First-principles data

formula; symmetry; method; shear modulus (Hill average) [GPa]; Young's modulus (Hill average) [GPa]; Poisson's ratio (Hill average); longitudinal speed of sound in a polycrystal [km/s]; transverse speed of sound in a polycrystal [km/s]; elastic Debye temperature [K]
CrW₂CN₂; Amm2, #38; PET-OMat-S (machine-learned potential); 169.2; 431.7; 0.275; 6.483; 3.610; 559.3